First-principles data

According to GGA-PBEsol, the band of the symmetric C-H stretch of CH3 bonded to N (2 modes per cell) at the reacting site after the step O-H* + O-Hf(C5H5)(NMe2)2* → (O)2Hf(C5H5)(NMe2)* + HNMe2 (earlier: HfCp(NMe2)3 binds at O-H and loses NMe2 as HNMe2) on amorphous SiO2 with 4.1 OH per nm² (1.5 nm² cell) (remark: not checked against measurements; one small patch, and a learned potential made the glass; the product may have lower forms; rough, from few k-points) has a sum of the two in-plane components of the infrared intensity per cell of 350 km/mol. At the rev-vdW-DF2 level, the band of the antisymmetric deformation of GeH3 bonded to Si (one mode per cell) at the reacting site after the step Ge2H6(g) → GeH3* + GeH3* (at neighbouring atoms of two dimers in one row (bare Si and bare Ge)) on Si(001)-(2×1):H surface (termination intact outside the sites involved) (2.4 nm² cell) (remark: not checked against measurements; the product may have lower forms) shows an IIR per cell (E ⊥ surface) of 1.4 km/mol.